Simulation summary

crystal, space group, method, enthalpy of formation [eV atom⁻¹]
potassium lithium fluoride KLi2F3, Immm, hybrid DFT (HSE06), -2.96
molybdenum rhodium phosphide MoRhP, P-62m, revTPSS, -0.65
Zr-Co-Ga compound ZrCoGa5, P4/mmm, DFT (r2SCAN), -0.42
ordered AgCl0.75Br0.25, I-42m, r²SCAN+D3(BJ)-ATM, -0.58